{"compound": "bimolecular oxidative-addition reaction between Rh(CH2CHCH2)(CO)(g) and HI(g) producing RhH(CH2CHCH2)I(CO)(g)", "method": "ωB97X-D3(BJ)", "Hirshfeld charge of Rh in the first reactant [e]": 0.19, "length of the reacting I–H bond in the second reactant [angstrom]": 1.61, "Mayer's bond order for the reacting iodine-hydrogen bond in the second-listed reactant": 0.99, "net atomic charge of I in the second reactant from Hirshfeld analysis [e]": -0.06}
{"compound": "bimolecular oxidative-addition reaction between RhCl(PF3)(g) and SiH4(g) producing RhH(SiH3)Cl(PF3)(g)", "method": "ωB97X-D3(BJ)", "Hirshfeld charge of Rh in the first reactant [e]": 0.35, "length of the reacting Si–H bond in the second reactant [angstrom]": 1.48, "Mayer's bond order for the reacting silicon-hydrogen bond in the second-listed reactant": 0.96, "net atomic charge of Si in the second reactant from Hirshfeld analysis [e]": 0.29}
{"compound": "gas-phase activation of HI by Rh(acac)(CO) to give the oxidative-addition product RhH(acac)I(CO)", "system": "acac: acetylacetonate", "method": "ωB97X-D3(BJ)", "Hirshfeld charge of Rh in the first reactant [e]": 0.26, "length of the reacting I–H bond in the second reactant [angstrom]": 1.61, "Mayer's bond order for the reacting iodine-hydrogen bond in the second-listed reactant": 0.99, "net atomic charge of I in the second reactant from Hirshfeld analysis [e]": -0.06}
{"compound": "the gas-phase oxidative addition RhCp(CO) + CH4 → RhH(CH3)Cp(CO)", "method": "ωB97X-D3(BJ)", "Hirshfeld charge of Rh in the first reactant [e]": 0.22, "length of the reacting C–H bond in the second reactant [angstrom]": 1.10, "Mayer's bond order for the reacting carbon-hydrogen bond in the second-listed reactant": 1.00, "net atomic charge of C in the second reactant from Hirshfeld analysis [e]": -0.17}
{"compound": "bimolecular oxidative-addition reaction between RhCl(PF3)2(g) and CH4(g) producing RhH(CH3)Cl(PF3)2(g)", "method": "ωB97X-D3(BJ)", "Hirshfeld charge of Rh in the first reactant [e]": 0.13, "length of the reacting C–H bond in the second reactant [angstrom]": 1.10, "Mayer's bond order for the reacting carbon-hydrogen bond in the second-listed reactant": 1.00, "net atomic charge of C in the second reactant from Hirshfeld analysis [e]": -0.17}
{"compound": "bimolecular oxidative-addition reaction between RhCl(CO)(g) and CH3OH(g) producing RhH(CH3O)Cl(CO)(g)", "method": "ωB97X-D3(BJ)", "Hirshfeld charge of Rh in the first reactant [e]": 0.40, "length of the reacting O–H bond in the second reactant [angstrom]": 0.96, "Mayer's bond order for the reacting oxygen-hydrogen bond in the second-listed reactant": 0.98, "net atomic charge of O in the second reactant from Hirshfeld analysis [e]": -0.26}
{"compound": "the gas-phase oxidative addition Rh(acac)(cod) + HI → RhH(acac)(cod)I", "system": "acac: acetylacetonate, cod: 1,5-cyclooctadiene", "method": "ωB97X-D3(BJ)", "Hirshfeld charge of Rh in the first reactant [e]": 0.34, "length of the reacting I–H bond in the second reactant [angstrom]": 1.61, "Mayer's bond order for the reacting iodine-hydrogen bond in the second-listed reactant": 0.99, "net atomic charge of I in the second reactant from Hirshfeld analysis [e]": -0.06}
{"compound": "bimolecular oxidative-addition reaction between Rh(CH2CHCH2)(CO)(g) and SiH2Cl2(g) producing RhH(CH2CHCH2)(SiHCl2)(CO)(g)", "method": "ωB97X-D3(BJ)", "Hirshfeld charge of Rh in the first reactant [e]": 0.19, "length of the reacting Si–H bond in the second reactant [angstrom]": 1.47, "Mayer's bond order for the reacting silicon-hydrogen bond in the second-listed reactant": 0.94, "net atomic charge of Si in the second reactant from Hirshfeld analysis [e]": 0.35}